IrCu [P4/mmm] by PBE -> near-Fermi-level density of states (DOS, window half-width ≈ 0.2 eV) 1.582 states/eV per atom, average Fermi velocity 3.331 10⁵ m/s, Voigt–Reuss–Hill shear modulus 72.28 GPa, Young's modulus (Voigt–Reuss–Hill average) 196.1 GPa, elastic stiffness constant C$_{11}$ 354.2 GPa, elastic stiffness constant C$_{12}$ 185.2 GPa